DFT results

- diamond cubic silicon in #227, defect pair of a Ga substitutional and an interstitial Fe atom, total magnetic moment 4 μB for q = +1 and 3 μB for q = 0: r2SCAN meta-GGA configuration coordinate displacement ΔQ for the +1/0 transition 1.34 amu^½ Å, largest single-atom relaxation between charge states +1 and 0 0.14 Å